First-principles data

- FeO6Rb2Ru in R3m: rMS-RPBEl D(E) averaged from about 0.4 eV below to about 0.4 eV above E_F 0.218 states/eV per atom, spin polarization near E_F -15.93 %, maximum local spin moment 1.417 Bohr magnetons
- Al3AsSb2 in I-4m2, under biaxial strain of -3.6% in the (001) plane: r²SCAN lattice constant a 4.103 Å, length of lattice vector c 18.62 Å, mass per unit volume 4.230 g/cm^3, average distance from each atom to its closest neighbor 2.550 Å, shortest Sb–neighbor distance in the first coordination shell 2.619 Å, distance from Sb to its farthest first-shell neighbor 2.621 Å